Calculated properties

Mo₄S₇Se [P3m1] was studied in LDA, where its mean electron effective mass equals 0.62 m_e.

Na3AsSe3 [P213] (-2.4% biaxial strain in the (001) plane) was studied in GGA-PBEsol (remark: doubtful), where its mean electron effective mass equals 1.86 m_e.

Within GGA-PBE, Hf₅S₉Se [P3m1] is found to have a mean electron effective mass of 0.57 m_e.

Within LDA, MoSSe [P-6m2] (-1.5% uniaxial deformation along [11-20], cell otherwise fixed) (remark: doubtful) is found to have a mean electron effective mass of 0.49 m_e.

Within mBJ, Si₃Ge₃N₈ [Pm] is found to have a mean electron effective mass of 0.39 m_e.

Within GGA-PBEsol, GeHf₂O₆ [C222] is found to have a mean electron effective mass of 0.65 m_e.

Within GGA-PBE, LaCuS₂ [P2₁/c] (uniaxially strained by +2% along [010]) is found to have a mean electron effective mass of 0.48 m_e.

InGa3Al2N6 [Cm] was studied in GGA-PBE, where its mean electron effective mass equals 0.21 m_e.

Within GFN1-xTB (tight binding), AlB₅N₆ [Cm] (remark: doubtful) is found to have a mean electron effective mass of 1.89 m_e.

ZrSiC₂ [P3m1] was studied in RPBE (remark: doubtful), where its mean electron effective mass equals 0.66 m_e.

Rb₂TeCl₃Br₃ [R3m] (uniaxially strained by +4.5% along [11-20]) was studied in LAK (remark: doubtful), where its mean electron effective mass equals 0.49 m_e.

A two-dimensional structure of bismuth tellurium iodide was studied in PW91, where its mean electron effective mass equals 0.19 m_e.

Within GGA-PBE, zirconium(IV) silicate [P2₁/c] is found to have a mean electron effective mass of 0.97 m_e.

Within GGA-PBE, SnGeSiN₄ [Pm] ((100) biaxial strain, ε∥ = +4.5%, ε⊥ = 0) is found to have a mean electron effective mass of 0.19 m_e.

Within GGA-PBEsol, cubic perovskite caesium lead bromide (uniaxially strained by -1.2% along [110]) is found to have a mean electron effective mass of 0.19 m_e.

Ba₂TiSnO₆ [P4/mmm] (uniaxially strained by +1% along [100]) was studied in GGA-PBEsol, where its mean electron effective mass equals 0.39 m_e.